{"compound": "reaction Ti(N(CH3)2)2Cl* + AlH(CH3)2Cl* → Ti(N(CH3)2)2(CH3)Cl* + AlH(CH3)Cl* on Al-terminated Al3Ti(110)", "method": "r²SCAN+rVV10//rev-vdW-DF2", "remark": "this method puts whole depositions too far uphill", "energy change of the surface reaction, each species adsorbed on its own [eV]": 0.02}